CeZr2O6 (Pca21) by DFT-r2SCAN → density 6.34 g/cm³, cohesive energy 7.28 eV/atom
CaBeC (Pnma, No. 62) by DD-RSH-CAM → calculated band gap 1.6 eV
TaSeS (P3m1) by DFT-r2SCAN → spin polarisation of the current, negative for the minority spin 0.0 %, lowest plasma frequency of any direction 2.25 eV, highest plasma frequency of any direction 5.40 eV, resistivity times mean free path 13.9 10⁻¹⁶ Ω m², resistivity times mean free path, along the best axis 10.4 10⁻¹⁶ Ω m², resistivity times mean free path, along the worst axis 44.3 10⁻¹⁶ Ω m²
Re2Pt (Cmcm, No. 63) by DFT-r2SCAN → volume 15 Å³/atom
B2 NiGa by DFT-r2SCAN → phonon-limited resistivity at 300 K along the best direction in r2SCAN 10.36 μΩ cm, ratio of the highest to the lowest resistivity by direction in r2SCAN 1, phonon-limited resistivity at 77 K by Ziman's formula in r2SCAN 1.95 μΩ cm, rise of the phonon-limited resistivity with temperature at 300 K in r2SCAN 0.35 % per K, Drude lifetime of the electrons at 300 K in r2SCAN 8.6 fs, plasma energy in r2SCAN 7.39 eV
PaBO4 (I41/amd) by r2SCAN with independent particles and HSE06's gap → Abbe number 23.1
Cu3Se2 (P-421m, No. 113) by r2SCAN, from the optical spectrum → plasma energy of the free electrons 2.46 eV
Ce2SbON (Cmme, No. 67) by DFT-r2SCAN → energy of formation -2.2 eV/atom
molybdenum sulfoselenide (MoSeS) (P-6m2, No. 187) by derived from a calculation of effective masses (r2SCAN on HSE06+D3's structure, without spin-orbit coupling) → mean electron mass within the layers in r2SCAN 0.43 mₑ
MgCuAs (P4/nmm, No. 129) by DFT-r2SCAN → lowest frequency by r2SCAN among the optical phonons at the zone's centre and the waves that double the cell 48 cm⁻¹
RbCl3 (P4/mmm, No. 123) by r2SCAN+rVV10 → net moment 0.0 μB/atom
MgSbS2Br (C2/m, No. 12) by DFT-HSE06 → calculated least direct gap 2.75 eV
MgMnBr5 (P1, No. 1) by r2SCAN+rVV10 → largest atomic moment 3.75 μB, magnetisation 0.00 T, lead of parallel spins over the best other order -17 meV per magnetic atom
Ca2BeN2 (I4/mmm, No. 139) by DFT-HSE06 → calculated least direct gap 2.08 eV
K3Ag2Cl5 (Imm2, No. 44) by r2SCAN+rVV10 → lowest optical vibration at Γ 28 cm⁻¹, highest vibration at Γ, with the longitudinal shift 223 cm⁻¹, mean frequency of the polar vibrations 65 cm⁻¹
CdZnGe2O6 (R3, No. 146) by DFT-r2SCAN → density 6.56 g/cm³, cohesive energy 4.42 eV/atom
YRu3Si2 (P6/mmm, No. 191) by DFT-PBEsol → density 7.90 g/cm³, states at Fermi level 0.94 per eV per atom
BeSn2OF4 (P-1, No. 2) by r2SCAN+rVV10 → net moment 0.0 μB/atom
kalsilite (KAlSiO4) (P63, No. 173) by DFT-HSE06 → calculated band gap 6.3 eV
MoTcP2 (P-6m2, No. 187) by DFT-r2SCAN → resistivity at 300 K of a square wire 8 nm wide in r2SCAN 26.8 μΩ cm
HgCdGeTe4 (I-4, No. 82) by r2SCAN+rVV10 (remark: without LO-TO splitting) → top optical phonon 233 cm-1
GaPO4 (C2221) by r2SCAN+D4 → energy of formation -2.3 eV/atom; vs expt.: GaPO4 (trigonal, P3121): formation enthalpy = -1413 kJ/mol
BaB2Te4 (I422, No. 97), element: Ba by PET-OMAD, harmonic (on a structure that the potential relaxed and DFT didn't) → lowest optical phonon at Γ (negative if imaginary) by a learned potential 24 cm⁻¹, highest phonon at Γ without the LO shift by a learned potential 625 cm⁻¹, lowest phonon among the waves that double the cell (negative if imaginary) by a learned potential 21 cm⁻¹, most imaginary phonon (negative, or 0 if there is none) by a learned potential 0 cm⁻¹, top of the phonon spectrum by a learned potential 629 cm⁻¹, mean phonon frequency by a learned potential 214 cm⁻¹
Tl3InCl4 (Pmm2) by r2SCAN+rVV10 (remark: without LO-TO splitting) → top optical phonon 189 cm-1
Ca(ClO2)2 (P-1) by derived from perturbation theory for the dielectric response (r2SCAN) → birefringence within the layers 0.243
LiTl2YCl6 (R-3) by r2SCAN+rVV10 → density 4.56 g/cm³, energy above competing phases 19 meV/atom, cohesive energy 3.87 eV/atom; vs expt.: LiTl2YCl6 (phase not stated): density = 4.58 g/cm³ (single crystal, 1% Ce-doped)
LaIrSi2 (Cmcm) by isotropic Eliashberg theory in r2SCAN → superconducting temperature by isotropic Eliashberg theory 3.2 K; vs expt.: superconducting temperature = 2.03 K (oC16 (CeNiSi2 type))
KNaBaH4 (I4mm) by rev-vdW-DF2 → density 2.70 g/cm³, energy above competing phases 17 meV/atom
Bi3O2S2Cl (I4mm, No. 107) by r2SCAN+D4 → volume 21 Å³/atom
HfBi (P4/nmm, No. 129) by DFT-PBEsol → energy of formation -0.2 eV/atom
SnAs (I4mm), element: As by r2SCAN+rVV10 → field gradient Vzz at As -5.78 10²¹ V/m², asymmetry η of the gradient at As 0.00, quadrupole coupling of ⁷⁵As 43.5 MHz, quadrupole resonance frequency of ⁷⁵As 21.7 MHz
BaCa2F6 (Immm, No. 71) by DFT-HSE06 → calculated band gap 8.9 eV